Simulation summary

Within DFT (r2SCAN), hexagonal Hf2CSi (11-20) (P63/mmc, #194) (4.9 Å film) is found to have a N(E) within ~0.2 eV of E_F of 0.694 states/eV per atom. trigonal MnAgSe2 (P-3m1, #164) was studied in DFT (r2SCAN), where its N(E) within ~0.2 eV of E_F equals 0.358 states/eV per atom, its average Fermi velocity equals 3.980 10⁵ m/s, its spin polarisation in the vicinity of the Fermi level equals 99.31 % and its max. atomic spin moment m_s equals 4.167 μB.